| crystal | system | method | result |
|---|---|---|---|
| the reactant complex of the gas-phase ligand exchange Mo(CH3)3Cl2 + Al(CH3)3 → Mo(CH3)4Cl + Al(CH3)2Cl | doublet | ωB97X-D3(BJ) | Al-Cl bond distance (bond that forms during the reaction) 2.51 Å; Mayer bond order of the Al–Cl bond formed in the reaction 0.33 |
| TS for the homogeneous vapor-phase exchange of ligands that converts VOCl3 and Al(C2H5)3 into VO(C2H5)Cl2 and Al(C2H5)2Cl | singlet path, step 1 of 2 | ωB97X-D3(BJ) | Al-Cl bond distance (bond that forms during the reaction) 3.74 Å; Mayer bond order of the Al–Cl bond formed in the reaction 0.00 |
| reactant complex of the gas-phase ligand exchange Ti(N(CH3)2)2Cl2 + Al(CH3)3 → Ti(N(CH3)2)2(CH3)Cl + Al(CH3)2Cl | singlet | ωB97X-D3(BJ) | Al-Cl bond distance (bond that forms during the reaction) 4.47 Å; Mayer bond order of the Al–Cl bond formed in the reaction 0.00 |
| gas-phase conversion of AlH2Cl to AlH3 via protonolysis by H2 with release of HCl | - | ωB97X-D3(BJ) | reacting Al-Cl bond length in reactant 1 2.10 Å; Mayer bond order of the first reactant's reacting aluminum–chlorine bond 1.18; Hirshfeld stockholder charge of the first reactant's aluminum atom 0.52 e; interatomic distance of the second reactant's H–H bond involved in the reaction 0.76 Å; Mayer bond index of the reacting H–H bond of the second reactant 1.00 |
| gas-phase ligand exchange between AlH2Cl and SiH4 to form AlH3 and SiH3Cl | - | ωB97X-D3(BJ) | reacting Al-Cl bond length in reactant 1 2.10 Å; Mayer bond order of the first reactant's reacting aluminum–chlorine bond 1.18; Hirshfeld stockholder charge of the first reactant's aluminum atom 0.52 e; length of the reacting Si–H bond in the second reactant 1.48 Å; MBO(Si–H) for the reacting bond in the second reactant 0.96; q(Si) (Hirshfeld, second reactant) 0.29 e |
| gas-phase conversion of Al(C2H5)Cl2 to AlCl3 via protonolysis by HCl with release of C2H6 | - | ωB97X-D3(BJ) | length of the newly formed Al–Cl bond in the first product 2.07 Å; Mayer bond order of the new Al-Cl bond in the first product 1.27; q_Hirshfeld(Al) in product 1 0.54 e; length of the new hydrogen–carbon bond in the second reaction product 1.10 Å; Mayer bond index for the H-C bond formed in the second product 0.98 |
| TS for the homogeneous vapor-phase exchange of ligands that converts MoO2(CH3)Cl and Al(CH3)3 into MoO2(CH3)2 and Al(CH3)2Cl | singlet path | ωB97X-D3(BJ) | length of the forming Al–Cl bond 2.15 Å; Mayer bond order of the forming Al-Cl bond 0.94 |